r²SCAN+rVV10 run on CuCd2AlSe4 in I-4 finished: volume = 24.6 Å³ per atom
r²SCAN run on cubic Co7Pt in Fm-3m finished: density = 10.90 g/cm³, energy above competing phases = 49 meV/atom, cohesive energy = 4.85 eV/atom, states at Fermi level = 0.81 per eV per atom
r²SCAN run on orthorhombic LaNiSn2 in Cmcm finished: net magnetic moment = 0.00 μB per atom
HSE run on Mg2GaPN4 in I-4 finished: calculated band gap = 4.60 eV